First-principles data

rev-vdW-DF2 predicts that CH3C on Hf/N-terminated HfN(100) (remark: the program warned about an electronic state) has a net Bader charge on the adsorbate of -0.59 e, a work function change on adsorption (one adsorbate per 1.03 nm²) of 0.07 eV and a highest harmonic wavenumber of the adsorbate of 2979 cm-1.
LAK on r2SCAN geometries gives a Zn atom (bonded to 5 O at 1.92 to 2.38 Å) in amorphous GaZnO_x (Ga/Zn = 1/1) (pristine, quenched model 2) (remark: such values missed their lab check; a learned potential made the glass) a quadrupole coupling C_Q of ⁶⁷Zn of -25.5 MHz.
ωB97M-V//PBE0-D3(BJ) predicts that the gas-phase reaction GeMe3(NC4H8) → GeMe3 + NC4H8 (NC4H8: pyrrolidino) (remark: not checked against measurements) has a bond dissociation enthalpy at 298 K of 310.6 kJ/mol, a Gibbs energy of reaction at 298 K and 1 bar of 256 kJ/mol, a Gibbs energy of reaction at 500 K and 1 bar of 216 kJ/mol and a Gibbs energy of reaction at 700 K and 1 bar of 177 kJ/mol.
HSE06 gives interstitial H near the interface of Si3N4 on Si(001) (1.0 Å into the Si from interface 1, bonded to 1 N at charge +1, bonded to 1 Si at charge -1) (remark: one site in one model; this method missed its lab check) an isotropic Si-29 hyperfine coupling of the atom with the most spin (charge state 0) of -221.6 MHz.
ωB97M-V//r2SCAN+rVV10 with a CCSD(T) cluster correction gives the reaction O-SiH2(NHtBu)* + H2O → O-SiH2(OH)* + tBuNH2 (co-reactant's ligand exchange; following O-H* + SiH2(NHtBu)2 → O-SiH2(NHtBu)* + tBuNH2; the grafted Si is bonded to one O of the surface) on amorphous SiO2 with 4.1×10¹⁴ OH/cm² (1.45 nm² slab cell) (remark: not checked against measurements; one patch of a glass that a learned potential made) an adsorption energy before reaction (negative if bound) of -0.42 eV and a reaction energy (from the separated reactants to the separated products) of -0.21 eV.
PBEsol on HSE06 geometries gives an Al vacancy in wurtzite AlN (charge 0, spin 3/2, about C3v symmetry, nucleus: Al with 4 N at 1.87 to 1.89 Å, 1.88 Å from the atom with the most spin, mean of 3 alike) a quadrupole coupling eQVzz/h of ²⁷Al of 2.57 MHz and a net spin on the atom (in its Voronoi cell) of 0.005 electrons.
rev-vdW-DF2 predicts that an adatom of Na on free-standing monolayer 1T-PtSe2 (remark: depends on the cell's size; not checked against measurements) has a formation energy when neutral (from bcc Na) of -0.61 eV.
RPBE ΔSCF on r2SCAN+rVV10 geometries predicts that a Ta atom (in C10H31N5Ta, which has no bond to the surface; bonded to 5 N) of reacted Ta(NMe2)5 (turned into C10H31N5Ta (with H from the slab, with no bond to the surface)) on Ru(0001), with a full layer of H in fcc hollows (coverage 0.99 per nm²) (remark: its lab check passed, but had no case like this; its calibration, in a metal, may not carry over; other products may be lower; the hole is probably overscreened in this small cell; a charge-transfer final state, so the main line may lie higher; less sure for a transition metal in a compound) has a core-level Ta 4f7/2 binding energy (from the Fermi level, calibrated to one measured line) of 24.81 eV.